According to DFT-HSE06, Tc on Zn's site in wurtzite ZnO [P63mc] (charge +1, spin 2, about Cs symmetry, nucleus: Zn with 4 O at 1.93 to 2.03 Å, 2.99 Å from the atom with the most spin, mean of 2 alike) (remark: the isotropic part lacks core polarization) has a smallest-magnitude principal value of the ⁶⁷Zn hyperfine tensor of 3.42 MHz, a middle ⁶⁷Zn A-tensor principal value (ordered by magnitude) of 3.60 MHz and a largest-magnitude principal value of the ⁶⁷Zn hyperfine tensor of 3.93 MHz.